Simulation summary

the reaction Mo(acac)3(g) + 9/2 CH3CH2OH(g) → Mo(s) + 21/2 CH3CHO(g) + 3/2 C2H4(g) (acac: acetylacetonate) was studied in ωB97M-V with measured sublimation enthalpies (remark: this method missed its lab check), where its reaction enthalpy ΔH at T = 298 K equals 6.04 eV. the reaction Ir(cod)Cp(g) + 5/4 CH3CH2OH(g) → Ir(s) + 13/8 cod(g) + 5/4 CH3CHO(g) (cod: 1,5-cyclooctadiene) was studied in CCSD(T) with measured sublimation enthalpies, where its reaction enthalpy ΔH at T = 298 K equals 0.58 eV. the reaction Ru(cod)(CO)3(g) + 11 O2(g) → Ru(s) + 8 CO2(g) + 3 CO(g) + 6 H2O(g) (cod: 1,5-cyclooctadiene) was studied in ωB97M-V with measured sublimation enthalpies (remark: this method missed its lab check), where its reaction enthalpy ΔH at T = 298 K equals -46.57 eV. the reaction Rh(hfac)(CO)2(g) + 7/2 O3(g) → Rh(s) + 5/2 CF2O(g) + 1/2 CO2(g) + 4 CO(g) + 7/2 O2(g) + HF(g) (hfac: hexafluoroacetylacetonate) was studied in CCSD(T) with measured sublimation enthalpies, where its reaction enthalpy ΔH at T = 298 K equals -11.09 eV.